Calculated properties

Sr2MnO2Cl2 (I4/mmm, #139) by LDA+U → magnetic moment 0.71 μ_B/atom